Computed values

[r2SCAN+D3(BJ)] monoclinic H₃PO₄ (#8): electron effective mass = 0.50 electron masses
[hybrid DFT (HSE06)] Hg2Mg5S4Se3 (R3m), +4.5% biaxial strain in the (11-20) plane: calculated smallest direct gap = 0.854 eV, energy relative to the unstrained cell = 26.55 meV/atom, mean in-plane stress, positive in tension = 3.823 GPa